Calculated properties

gas-phase dissociation Fe(CO)4(NMe3) → Fe(CO)3(NMe3) + CO | ωB97M-V//ωB97X-D3(BJ) (remark: not checked against measurements; the double hybrid and the other functionals disagree) | BDE at 0 K 0.95 eV
reaction WCl4(OH)(g) → WCl4(g) + OH(g) | CCSD(T)//ωB97X-D3(BJ) (remark: not checked against measurements) | BDE at 0 K 3.54 eV
the gas-phase dissociation AlCl2(StBu) → AlCl2 + StBu | CCSD(T)//ωB97X-D3(BJ) (remark: not checked against measurements) | BDE at 0 K 3.88 eV
the gas-phase dissociation Si(OMe)3(acac) → Si(OMe)2(acac) + OCH3, acac: acetylacetonato | ωB97M-V//ωB97X-D3(BJ) (remark: not checked against measurements) | BDE at 0 K 3.02 eV
reaction FeH(CO)3(g) → FeH(CO)2(g) + CO(g) | CCSD(T)//ωB97X-D3(BJ) (remark: not checked against measurements; some of this molecule's thresholds have a large triples correction; a ground state's spin is unsure) | BDE at 0 K 1.86 eV
the gas-phase dissociation SeH(NEt2) → Se(NEt2) + H | r2SCAN-D4//ωB97X-D3(BJ) (remark: not checked against measurements) | BDE at 0 K 2.59 eV
WOCl4·THF(g) → WOCl3·THF(g) + Cl(g), thf: tetrahydrofuran | ωB97M-V//ωB97X-D3(BJ) (remark: not checked against measurements) | BDE at 0 K 2.42 eV
the gas-phase dissociation VCpF → VF + Cp | PBE0-D3(BJ)//ωB97X-D3(BJ) (remark: not checked against measurements) | BDE at 0 K 4.50 eV
gas-phase dissociation Nb(SiMe3)Cl4 → NbCl4 + SiMe3 | r2SCAN-D4//ωB97X-D3(BJ) (remark: not checked against measurements) | BDE at 0 K 1.54 eV
gas-phase dissociation W(CO)5(SMe2) → W(CO)4(SMe2) + CO | B2GP-PLYP-D3(BJ)//ωB97X-D3(BJ) (remark: not checked against measurements) | BDE at 0 K 1.90 eV
gas-phase dissociation W(CO)4(NMe3) → W(CO)3(NMe3) + CO | B2GP-PLYP-D3(BJ)//ωB97X-D3(BJ) (remark: not checked against measurements) | BDE at 0 K 1.89 eV
gas-phase dissociation Ti(SiH3)(NMe2)3 → Ti(SiH3)(NMe2)2 + NMe2 | B2GP-PLYP-D3(BJ)//ωB97X-D3(BJ) (remark: not checked against measurements) | BDE at 0 K 3.89 eV